Computed values

[r2SCAN] Ga_As near the interface of Al2O3-capped, cation-terminated In0.5Ga0.5As(001), at 2.6 Å into In0.5Ga0.5As off interface 1, the cation-terminated In0.5Ga0.5As (001) upper face bordering Al2O3, with bonds to 2 Ga and 2 In (remark: one site in one model; shallow levels aren't counted; includes a wider rearrangement of the stack; its depth differs with its charge): charge state with minimum formation energy at the In0.5Ga0.5As VBM = 2 e, stable charge q at the In0.5Ga0.5As conduction-band edge Fermi level position = 0.00 e